Q: What does rev-vdW-DF2 give for HCOOH* dissociating to HCOO* + H* on Ir(111) at 2.5 Me-amd/nm² (1.61 nm² cell, Me-amd: N,N'-dimethylacetamidinate) (remark: the barrier may be too high, as the path starts above the reactants' lowest state)?
A: The TS O···H distance (bond cleavage) is 1.26 Å, the magnitude of the TS imaginary frequency with the slab atoms held fixed is 923 cm^-1, the q_Bader(ads) at the TS is -0.24 e and the ZPE correction to Ea,fwd is -0.15 eV.

Task: estimate the r2SCAN with HSE06 band edges result for Al on the Mg site in ordered Mg0.5Zn0.5O in Pmc2_1, No. 26 (ordered structure, atoms exchanged with the bulk elements) (remark: not checked against measurements).
Answer: formation energy ΔEf with the Fermi level at the center of the bandgap -2.06 eV and q minimizing the formation energy E_f(q) at EF = Eg/2 above the VBM 1 e

Q: What does DD-r2SCAN give for substitutional Pt adjacent to substitutional Sb in silicon (spin-polarized, total moment 0 μB at charge state +1 and 1 μB at charge state 0)?
A: The (0/+1) defect level above the top of the valence band is 0.53 eV and the (0/+1) defect level below the bottom of the conduction band is 0.61 eV.

Q: What does binary-encounter-Bethe (BEB) theory on G0W0 levels//ωB97X-D3(BJ) give for gaseous AlF3(CO) (name: carbonyltrifluoroaluminium) (remark: not checked against measurements)?
A: The Maxwellian electron-impact ionization rate coefficient at Te = 2 eV is 2e-17 m³/s, the Maxwellian electron-impact ionization rate coefficient at Te = 3 eV is 3.6e-16 m³/s, the Maxwellian electron-impact ionization rate coefficient at Te = 5 eV is 4.3e-15 m³/s and the Maxwellian electron-impact ionization rate coefficient at Te = 10 eV is 3.5e-14 m³/s.

Task: estimate the rev-vdW-DF2 result for SnSSe (Se-Sn-S from the top) on PtSe2 halfway between AbC AcB and AbC BaC stacking (stacking sequence read from the bottom up, capital letters denote anions, lattice-matched by strain) (remark: not checked against measurements; rough, as the gap is nearly or fully closed; sensitive to the choice of valence shells).
Answer: energy measured from that of the AbC AcB stacking sequence 12.89 meV per unit cell and interlayer distance between facing atomic planes 3.023 Å

Task: estimate the rev-vdW-DF2//r2SCAN+rVV10 result for the reaction Zr* + 4 F* + 3 H2O(g) → Zr vacancy + ZrF(OH)3(g) + 3 HF(g) at a top Zr atom (originally bonded to 6 F; already out on the surface, 6.4 Å from its lattice site) on fluorinated m-ZrO2(-111), F areal density 18.0 × 10¹⁴ cm⁻² (reconstructed surface, 1.33 nm² cell) (remark: r2SCAN+rVV10 missed its lab check on which materials etch; the surface has many rebuilt forms, and lower ones may exist; the surface is metastable, as it has a lower form).
Answer: ΔE_overall per atom removed 3.66 eV

Task: estimate the r2SCAN+rVV10 result for an O atom (bonded to N of the surface) of reacted O2 (split into O (on N) and O (on Si)) on amorphous Si2N2O with surface densities of 1.7 NH2, 3.4 OH and 3.4 NH per nm² (θ = 0.85 nm⁻²) (remark: one small patch, and a learned potential made the glass; the surface is metastable, as it has a lower form; other products may be lower).
Answer: d(O–N_surf) 1.32 Å and vertical distance above the highest heavy atom of the adsorbate-free surface -2.6 Å

Q: What does RPBE on r2SCAN geometries give for migration of the Mo interstitial in niobium diboride in P6/mmm, No. 191 (remark: not checked against measurements)?
A: The activation energy for migration within the (001) plane is 2.21 eV, the 3D migration barrier is 2.33 eV, the solution energy at the highest saddle point, relative to bulk Mo is 11.52 eV, the relative energy of the true interstitial configuration, referenced to the most stable configuration with the atom on a host site is 1.62 eV and the activation energy for migration as a true interstitial, with no stop on a host atom's site is 0.60 eV.

Task: estimate the r2SCAN on r2SCAN+rVV10 geometries result for a surface O atom (bonded to Zr, and to Zr of the adsorbate; 0.6 Å above the adsorbate-free surface's top heavy atom; one of 2 alike) beside the adsorbed product of the step O-H* + (O)2Zr(NMe2)2* → (O)3Zr(NMe2)* + HNMe2 (earlier: Zr(NMe2)4 binds at O-H and loses NMe2 as HNMe2, then the grafted group loses NMe2 as HNMe2 to another O-H) on hydroxylated (-111) face of monoclinic-phase ZrO2 bearing 4.5 bridging OH groups per square nanometer (θ = 0.75 nm⁻²) (remark: the product may have lower forms).
Answer: ground-state q_Bader(O) -1.22 e, q_Bader(O) with the core hole (hole charge included) -0.75 e and spread of initial-state O 1s binding-energy shifts over like sites (maximum minus minimum) 0.17 eV

Q: What does LAK on r2SCAN+rVV10 geometries give for 2H-MoTe2:Os (P63/mmc, [Os] = 5.4×10²⁰ cm⁻³, 4.17% of Mo sites) (bulk layered material, dopants in the neutral charge state, periodically repeated, pristine-host r2SCAN+rVV10 cell, C2v (mm2) point symmetry at the dopant site, without SOC) (remark: not checked against measurements; other states lie between the host-like edges)?
A: The calculated doping-induced change in the separation of the host-like conduction and valence band edges is 0.057 eV.

Q: What does LAK ΔSCF on r2SCAN geometries give for an O atom (neighbours Ga at 1.81 Å (which has 4 O), Ga at 1.89 Å (5 O), Ga at 2.03 Å (5 O); 2.26 Å from the defect) at an O vacancy (charge +2; the missing O was bonded to 3 Ga; nearest metals Ga at 2.2 Å, Ga at 2.5 Å, Ga at 2.6 Å, Ga at 3.1 Å and Zn at 3.1 Å) in non-crystalline Ga-Zn oxide of metal composition Ga:Zn = 5:1 (remark: not checked against measurements; a learned potential made the glass; without the cell's charged background, about 0.2 eV higher per unit of positive charge)?
A: The XPS chemical shift ΔEb of the O 1s level relative to its mean in the defect-free film is 0.45 eV.

Q: What does r2SCAN give for an In atom (bonded to 5 O at 2.07 to 2.25 Å) in amorphous phase of In-Ga-Zn-O with 2:1:1 cation stoichiometry (defect-free, melt-quenched sample 8) (remark: such values missed their lab check, which had only other elements; a learned potential made the glass)?
A: The ¹¹⁵In NQCC (C_Q) is 129 MHz and the EFG asymmetry parameter η is 0.64.

Q: What does LAK on r2SCAN geometries give for an O atom (neighbours Zn at 1.78 Å (which has 3 O), Zn at 1.91 Å (4 O), Zn at 1.91 Å (4 O); 3.05 Å from the defect) at an O vacancy holding one H (charge +1; as H on metal; the missing O was bonded to 1 Ga and 2 Zn; nearest metals Ga at 1.8 Å, Zn at 1.9 Å, Zn at 2.4 Å, Zn at 3.3 Å and Zn at 3.6 Å) in amorphous Ga-Zn oxide (Ga:Zn = 1:5) (remark: such values missed their lab check; a learned potential made the glass)?
A: The ¹⁷O NMR quadrupolar coupling parameter C_Q is 3.56 MHz and the EFG asymmetry parameter η is 0.88.

Task: estimate the r2SCAN with half a core hole result for an O atom (neighbours Ga at 1.90 Å (which has 4 O), Ga at 1.94 Å (4 O), Ga at 1.98 Å (5 O); 1.47 Å from the defect) at an O vacancy (charge +2; the missing O was bonded to 4 Ga; nearest metals Ga at 2.1 Å, Ga at 2.1 Å, Ga at 2.3 Å, Ga at 2.4 Å and Ga at 3.1 Å) in Ga2O3 with an amorphous structure (1 eV broadening applied, energy calibrant: measured ZnO peak) (remark: such values missed their lab check; a learned potential made the glass).
Answer: photon energy at which the O K-edge absorption cross section first reaches 0.25 Mb 532.68 eV, centre of gravity of the oxygen K-edge X-ray absorption spectrum over 528–548 eV 539.11 eV, position of the 1st of 3 absorption peaks at the O K edge 534.6 eV, O K-edge XAS peak position (peak 2 of 3) 539.1 eV and energy position of peak 3 of 3 in the O K-edge absorption spectrum 543.2 eV

Task: estimate the HISS result for one F atom replacing one O atom in amorphous In-Ga-Zn oxide (In:Ga:Zn atomic ratio 3:1:1) (first shell of the O site before the defect is introduced: Ga at 2.00 Å, In at 2.19, 2.32 and 2.34 Å) (remark: a learned potential made the glass; not checked against measurements; one site in one model).
Answer: Fermi level, counted upwards from the conduction band minimum, at which the ion takes two electrons and parts into a neutral O vacancy and a distant ion (charge +1) 1.30 eV

Task: estimate the G0W0@ωB97X-D3(BJ)//ωB97X-D3(BJ) result for gaseous Mo(cod)(CO)4 (name: tetracarbonyl(1,5-cyclooctadiene)molybdenum) (remark: not checked against measurements).
Answer: electron binding energy of occupied level 25, numbered downward from the highest with degenerate levels taken together 21.9 eV, electron binding energy of occupied level 26, numbered downward from the highest with degenerate levels taken together 22.5 eV, electron binding energy of occupied level 27, numbered downward from the highest with degenerate levels taken together 24.8 eV, electron binding energy of occupied level 28, numbered downward from the highest with degenerate levels taken together 26.3 eV and electron binding energy of occupied level 29, numbered downward from the highest with degenerate levels taken together 33.9 eV